Computed values

At the optB88-vdW//rev-vdW-DF2 level, the reaction MoO2I2(g) + H2O(g) → Mo(s) + 3/2 O2(g) + 2 HI(g) (remark: this method missed its lab check, putting depositions too far uphill) shows an electronic reaction energy ΔEr of 8.07 eV, a ΔG_rxn (200 °C, each gas at 1 bar) of 6.92 eV, a ΔG_rxn (300 °C, each gas at 1 bar) of 6.73 eV and a ΔG_rxn (400 °C, each gas at 1 bar) of 6.54 eV.

At the optB88-vdW//rev-vdW-DF2 level, the reaction Ru(CH2CHCHCH2)(PhEt)(g) + 24 O3(g) → Ru(s) + 12 CO2(g) + 8 H2(g) + 24 O2(g) (PhEt: ethylbenzene) (remark: this method missed its lab check, putting depositions too far uphill) shows an electronic reaction energy ΔEr of -80.54 eV, a ΔG_rxn (200 °C, each gas at 1 bar) of -93.81 eV, a ΔG_rxn (300 °C, each gas at 1 bar) of -96.38 eV and a ΔG_rxn (400 °C, each gas at 1 bar) of -98.91 eV.